{"formula": "Si–F bond breaking by H3PO4-assisted water attack on the Si(OSiH3)3–F cluster model of fluorinated SiO2 in aqueous media", "case": "3 added explicit waters, c(etchant) = 1 mol/L, along the associative path", "xc": "PBE0-D3(BJ)/SMD//B3LYP-D4", "remark": "this method missed its lab check", "G_rel of intermediate 2 (adduct, 25 °C, reference: reactants at infinite separation) [kJ/mol]": 53.1}